First-principles data

compound  symmetry  case  theory  result
Ca$_6$ZrO$_8$  Fm$\bar{3}$m  -  PET-OMat-S (machine-learned potential)  bulk modulus K 94 GPa
TaSiP  P4/nmm  using the TaSiAs cell parameters  TASK  near-Fermi-level density of states (DOS, window half-width ≈ 0.2 eV) 0.213 states/eV per atom
infinite-layer LaNiO$_2$  -  -  LDA  near-Fermi-level density of states (DOS, window half-width ≈ 0.2 eV) 0.310 states/eV per atom; mean Fermi speed 4.889 10⁵ m/s; max. atomic spin moment m$_s$ 0.000 μB
BaPtZn  P63/mmc  -  r2SCAN  mean atomic volume 26.0 Å^3/atom